Simulation summary

## CuAu7 (space group Fm-3m), Ni substituting for Au (next to 12 Au), 3.57% Ni
PBE results
unit-cell parameter a: 8.181 Å
mean dopant–neighbour distance over the 12 closest atoms: 2.839 Å
atomic volume change ΔΩ/Ω_0: -1.207 %

## GaAl2P3 (space group P3m1)
LDA results
bulk modulus K: 89 GPa